DFT results

Formula & Symmetry & Case & Functional & Remark & Result \\
\hline
lanthanum indate & P2$_1$/m & absolute temperature 600 K & r²SCAN & - & κ$_{ph}$ 3.2 W/mK; isotope-pure lattice thermal conductivity (LTC) 3.2 W/mK; κ$_L$ at 100 nm grain size 2.4 W/mK; phononic thermal diffusivity 1.3 mm²/s; volumetric heat capacity at constant volume 2.41 MJ/(m³ K); heat-capacity-weighted anharmonic linewidth-to-frequency ratio in percent 6.1 \\
strontium peroxide & I4/mmm & - & r²SCAN & - & percent change in lattice parameter a per 1% change in volume 0.26; per cent change in c-axis length for a unit-cell volume change of 1 per cent 0.48 \\
lutetium calcium oxyborate & Cm & - & r²SCAN & signs depend on the cell's orientation & piezoelectric stress constant (e$_{11}$) 0.17 C m⁻²; piezoelectric stress constant (e$_{12}$) 0.47 C m⁻²; piezoelectric stress constant (e$_{13}$) -0.22 C m⁻²; piezoelectric stress constant (e$_{15}$) 0.19 C m⁻²; piezoelectric stress constant (e$_{24}$) 0.22 C m⁻²; piezoelectric stress constant (e$_{26}$) 0.57 C m⁻² \\
Cs$_2$NaGaF$_6$ & R$\bar{3}$m & electron transport & HSE06 + SOC & - & Seebeck coefficient (1e+18 cm⁻³ doping, 300 K) -399 uV/K; Seebeck coefficient (1e+19 cm⁻³ doping, 300 K) -208 uV/K; Seebeck coefficient (1e+20 cm⁻³ doping, 300 K) -66 uV/K \\